## La2Sc3 [R-3m], Zr(Sc) (next to 3 La and 9 Sc), 1 in every 21 substituted
GGA-PBEsol results
substitution energy E_sub: 0.11 eV

## CaY2Se4 [P2/m], I(Se) (5-fold site), 1 in every 16 substituted
GGA-PBEsol results
substitution energy E_sub: 0.93 eV

## NiAs-type TiSe, Zr(Ti), 1 in every 18 substituted
GGA-PBEsol results
substitution energy E_sub: -0.17 eV

## MgLi3 [Pm-3m], Al substituting for Li, 1 in 24
SOGGA results
remark: doubtful
substitution energy E_sub: -0.19 eV

## BaSr3Zr4O12 [Pm], Nb substituting for Zr (site 1 of 2), 1 in 8
optPBE-vdW results
remark: doubtful: it includes the strain energy of another functional's geometry
substitution energy E_sub: 2.82 eV

## MgHf2In3 [Cmmm], Li(Mg), 1 in every 6 substituted
rev-vdW-DF2 results
remark: doubtful: it includes the strain energy of another functional's geometry
substitution energy E_sub: -0.21 eV

## NaBGeO4 [I-4], Zn(Na), 1 in every 8 substituted
PET-MAD-S 1.6 (machine-learned potential) results
substitution energy E_sub: 2.17 eV

## AgCu8Se6 [R-3], I(Se), 1 in every 12 substituted
r²SCAN results
remark: doubtful: the cells may differ in a second way, such as a distortion that only some of them made, so their differences needn't come from the stated change
substitution energy E_sub: -0.23 eV